{"formula": "cubic AlP", "case": "interstitial hydrogen (H_i), [defect] = 1×10²⁰ cm⁻³, q = -1, ignoring scattering from mobile carriers", "xc": "PBEsol (partly with r2SCAN force constants) + T-matrix and Boltzmann transport", "remark": "the same calculation in r2SCAN missed its lab check on dopants that give free carriers; the defect's scattering is probably a little low; rough, as an atom is too loosely held to be harmonic", "mean phonon-defect scattering rate from the force-constant change alone (1 THz) [ns⁻¹]": 120, "mean phonon-defect scattering rate from the force-constant change alone (1.5 THz) [ns⁻¹]": 29, "mean phonon-defect scattering rate from the force-constant change alone (2 THz) [ns⁻¹]": 17, "mean phonon-defect scattering rate from the force-constant change alone (3 THz) [ns⁻¹]": 43, "mean phonon-defect scattering rate from the force-constant change alone (4 THz) [ns⁻¹]": 77, "mean phonon-defect scattering rate from the force-constant change alone (6 THz) [ns⁻¹]": 32}
{"formula": "GaN", "case": "lithium replacing gallium (Li_Ga), charge q = 0, 2S = 2, n_def = 1×10²⁰ cm⁻³", "xc": "r2SCAN + T-matrix and Boltzmann transport", "remark": "this method missed its lab check; leaves out scattering by the defect's spin or reorientation; the change in the bonds probably reaches beyond the atoms calculated; sensitive to a small gap between the defect's levels", "mean phonon-defect scattering rate from the force-constant change alone (1 THz) [ns⁻¹]": 0.35, "mean phonon-defect scattering rate from the force-constant change alone (1.5 THz) [ns⁻¹]": 1.9, "mean phonon-defect scattering rate from the force-constant change alone (2 THz) [ns⁻¹]": 8.3, "mean phonon-defect scattering rate from the force-constant change alone (3 THz) [ns⁻¹]": 98, "mean phonon-defect scattering rate from the force-constant change alone (4 THz) [ns⁻¹]": 98, "mean phonon-defect scattering rate from the force-constant change alone (6 THz) [ns⁻¹]": 73}
{"formula": "rhombohedral ZnInGaO4", "sg": "R3m", "case": "zirconium replacing indium (Zr_In), ordered model, q = +1, n_def = 1×10²⁰ cm⁻³, without phonon-carrier scattering", "xc": "PBEsol (partly with r2SCAN force constants) + T-matrix and Boltzmann transport", "remark": "the same calculation in r2SCAN missed its lab check on dopants that give free carriers; the defect's scattering is probably a little low; the change in the bonds probably reaches beyond the atoms calculated; the real, disordered material conducts heat much less well", "mean phonon-defect scattering rate from the force-constant change alone (0.5 THz) [ns⁻¹]": 0.0031, "mean phonon-defect scattering rate from the force-constant change alone (1 THz) [ns⁻¹]": 0.049, "mean phonon-defect scattering rate from the force-constant change alone (1.5 THz) [ns⁻¹]": 0.29, "mean phonon-defect scattering rate from the force-constant change alone (2 THz) [ns⁻¹]": 1.6, "mean phonon-defect scattering rate from the force-constant change alone (3 THz) [ns⁻¹]": 17}
{"formula": "zinc-blende GeSi", "case": "oxygen replacing germanium (O_Ge), ordered supercell, q = -1, 1 unpaired electron, off-site O (interstitial–vacancy-like), no phonon–carrier scattering, 1×10²⁰ cm⁻³", "xc": "PBEsol (partly with r2SCAN force constants) + T-matrix and Boltzmann transport", "remark": "the same calculation in r2SCAN missed its lab check on dopants that give free carriers; leaves out scattering by the defect's spin or reorientation; from a small supercell, whose images affect the defect strongly; the real, disordered material conducts heat much less well; rough, as an atom is too loosely held to be harmonic; the force constants are rough", "mean phonon-defect scattering rate from the force-constant change alone (0.5 THz) [ns⁻¹]": 0.15, "mean phonon-defect scattering rate from the force-constant change alone (1 THz) [ns⁻¹]": 3.3, "mean phonon-defect scattering rate from the force-constant change alone (1.5 THz) [ns⁻¹]": 110, "mean phonon-defect scattering rate from the force-constant change alone (2 THz) [ns⁻¹]": 170, "mean phonon-defect scattering rate from the force-constant change alone (3 THz) [ns⁻¹]": 110, "mean phonon-defect scattering rate from the force-constant change alone (4 THz) [ns⁻¹]": 110}